Compound & Space group & Case & Theory & Result \\
\hline
Cd$_{4}$S$_{3}$Se & Cm & - & PBEsol & average distance from Cd to its 4 nearest neighbors 2.555 angstrom \\
cubic Cs3AlF6 & Fm-3m & (110) surface, 9.8 Å film & PBE0@PBE & electron affinity 1.2 eV \\